Computed values

Sn4Au (space group I4_1/a) | DFT (r2SCAN) | optical reflectivity R at 450 nm: 76 % | optical reflectivity R at 550 nm: 77 % | optical reflectivity R at 633 nm: 78 % | optical reflectivity R at 650 nm: 78 %
Mn2CrTi (space group Fm-3m) | DFT (r2SCAN) | optical reflectivity R at 450 nm: 46 % | optical reflectivity R at 550 nm: 50 % | optical reflectivity R at 633 nm: 62 % | optical reflectivity R at 650 nm: 61 %
Pd3Ca4Si (space group Pmm2) | DFT (r2SCAN) | optical reflectivity R at 450 nm: 47 % | optical reflectivity R at 550 nm: 53 % | optical reflectivity R at 633 nm: 53 % | optical reflectivity R at 650 nm: 52 %
GaAu2CaGe (space group P4/nmm) | DFT (r2SCAN) | optical reflectivity R at 450 nm: 47 % | optical reflectivity R at 550 nm: 56 % | optical reflectivity R at 633 nm: 55 % | optical reflectivity R at 650 nm: 54 %
TiRhPd (space group P63/mmc) | DFT (r2SCAN) | optical reflectivity R at 450 nm: 58 % | optical reflectivity R at 550 nm: 63 % | optical reflectivity R at 633 nm: 60 % | optical reflectivity R at 650 nm: 59 %
La2Ni3RuGa4 (space group P-4m2) | DFT (r2SCAN) | optical reflectivity R at 450 nm: 46 % | optical reflectivity R at 550 nm: 60 % | optical reflectivity R at 633 nm: 60 % | optical reflectivity R at 650 nm: 60 %
InCu5 (space group P4/mmm) | DFT (r2SCAN) | optical reflectivity R at 450 nm: 51 % | optical reflectivity R at 550 nm: 67 % | optical reflectivity R at 633 nm: 75 % | optical reflectivity R at 650 nm: 77 %
InAgCa4 (space group P2_1/m) | DFT (r2SCAN) | optical reflectivity R at 450 nm: 56 % | optical reflectivity R at 550 nm: 63 % | optical reflectivity R at 633 nm: 66 % | optical reflectivity R at 650 nm: 67 %
SnPd2Ti2 (space group R-3m) | DFT (r2SCAN) | optical reflectivity R at 450 nm: 51 % | optical reflectivity R at 550 nm: 55 % | optical reflectivity R at 633 nm: 54 % | optical reflectivity R at 650 nm: 53 %
GaIn2Sr (space group P4/nmm) | DFT (r2SCAN) | optical reflectivity R at 450 nm: 65 % | optical reflectivity R at 550 nm: 61 % | optical reflectivity R at 633 nm: 64 % | optical reflectivity R at 650 nm: 64 %
SrRhCuZn (space group R3m) | DFT (r2SCAN) | optical reflectivity R at 450 nm: 49 % | optical reflectivity R at 550 nm: 52 % | optical reflectivity R at 633 nm: 52 % | optical reflectivity R at 650 nm: 52 %
Sc8As4S3 (space group C2/m) | DFT (r2SCAN) | optical reflectivity R at 450 nm: 32 % | optical reflectivity R at 550 nm: 32 % | optical reflectivity R at 633 nm: 23 % | optical reflectivity R at 650 nm: 23 %
CoLaGeSi2 (space group I4mm) | DFT (r2SCAN) | optical reflectivity R at 450 nm: 52 % | optical reflectivity R at 550 nm: 55 % | optical reflectivity R at 633 nm: 55 % | optical reflectivity R at 650 nm: 55 %
ε-Mn4N | DFT (r2SCAN) | optical reflectivity R at 450 nm: 42 % | optical reflectivity R at 550 nm: 48 % | optical reflectivity R at 633 nm: 46 % | optical reflectivity R at 650 nm: 46 %
CuSrBaSi3 (space group Fmmm) | DFT (r2SCAN) | optical reflectivity R at 450 nm: 40 % | optical reflectivity R at 550 nm: 39 % | optical reflectivity R at 633 nm: 36 % | optical reflectivity R at 650 nm: 36 %
LaNi2GeAs (space group P4/nmm) | DFT (r2SCAN) | optical reflectivity R at 450 nm: 39 % | optical reflectivity R at 550 nm: 45 % | optical reflectivity R at 633 nm: 43 % | optical reflectivity R at 650 nm: 42 %
Li2Ag4InGa (space group P4/mmm) | DFT (r2SCAN) | optical reflectivity R at 450 nm: 30 % | optical reflectivity R at 550 nm: 82 % | optical reflectivity R at 633 nm: 91 % | optical reflectivity R at 650 nm: 92 %
ZrNb2Mo2 (space group Cmcm) | DFT (r2SCAN) | optical reflectivity R at 450 nm: 55 % | optical reflectivity R at 550 nm: 59 % | optical reflectivity R at 633 nm: 62 % | optical reflectivity R at 650 nm: 62 %
Tl2MnBr4Cl (space group P4/mmm) | r²SCAN+U+rVV10 | optical reflectivity R at 450 nm: 13 % | optical reflectivity R at 550 nm: 11 % | optical reflectivity R at 633 nm: 9 % | optical reflectivity R at 650 nm: 9 %
NiGa4 (space group Im-3m) | DFT (r2SCAN) | optical reflectivity R at 450 nm: 59 % | optical reflectivity R at 550 nm: 78 % | optical reflectivity R at 633 nm: 70 % | optical reflectivity R at 650 nm: 70 %
Rh3PtSn2 (space group Pmc21) | DFT (r2SCAN) | optical reflectivity R at 450 nm: 49 % | optical reflectivity R at 550 nm: 55 % | optical reflectivity R at 633 nm: 57 % | optical reflectivity R at 650 nm: 58 %
YMgZn (space group Pnma) | DFT (r2SCAN) | optical reflectivity R at 450 nm: 53 % | optical reflectivity R at 550 nm: 50 % | optical reflectivity R at 633 nm: 48 % | optical reflectivity R at 650 nm: 49 %
PdTi4C2 (space group Cmcm) | DFT (r2SCAN) | optical reflectivity R at 450 nm: 45 % | optical reflectivity R at 550 nm: 44 % | optical reflectivity R at 633 nm: 47 % | optical reflectivity R at 650 nm: 48 %
PtFeV2 (space group P4/mmm) | DFT (r2SCAN) | optical reflectivity R at 450 nm: 63 % | optical reflectivity R at 550 nm: 61 % | optical reflectivity R at 633 nm: 62 % | optical reflectivity R at 650 nm: 62 %